* aqueous acid attack by H3O⁺ on cluster-modeled InN (In(OH)F(H2O)-NHIn(OH)2(H2O)) with hydrolytic In-N bond rupture, 3 further explicit waters, etchant at 1 mol/L, hydrolysis: LC-ωPBE-D3(BJ)/SMD//B3LYP-D4 (remark: this method missed its lab check; includes the metal's uptake of water; the metal may hold too few waters; forms with a further bridge, which can be much lower, were left out) ΔGTS (relative to separated reactants, In-N breaking, H transfer, T = 25 °C) 15.1 kJ/mol, ΔG of the product complex vs. separated reactants (25 °C) -77.7 kJ/mol
* aqueous oxidation of the Si-H bond of Si-H at a corner of a ten-atom cage cut from silicon and capped with H, as on a (111) face (a cluster model of silicon) by H2SO5, 3 further explicit waters, etchant at 1 mol/L, its parts already together, one-step oxidation: ωB97M-V/SMD//B3LYP-D4 (remark: this method missed its lab check; probably too high, as this functional overestimates saddles with a long O-O bond) transition-state Gibbs free energy relative to separated reactants, Si-O and H-O formation, Si-H and O-O cleavage and H transfer at 25 °C 136.8 kJ/mol
* Ge(SiH3)3-H cluster modelling SiGe, with its Ge-H bond oxidized by H2O2 + HF in aqueous solution, 3 further explicit waters, etchant at 1 mol/L, its parts already together, one-step oxidation: ωB97M-V/C-PCM//B3LYP-D4 (remark: this method missed its lab check; probably too high, as this functional overestimates saddles with a long O-O bond) transition-state Gibbs free energy relative to separated reactants, Ge-O and H-O formation, Ge-H and O-O cleavage and H transfer at 25 °C 154.2 kJ/mol
* aqueous reaction of H2O2 with Ge(GeH3)3-GeH3 (a model cluster for germanium) that oxidizes the Ge–Ge bond, 3 further explicit waters, etchant at 1 mol/L, one-step oxidation: ωB97M-V/C-PCM//B3LYP-D4 (remark: this method missed its lab check) activation Gibbs energy ΔG‡ with respect to separated reactants, 2 Ge–O bonds forming as Ge–Ge and O–O bonds break, 25 °C 179.6 kJ/mol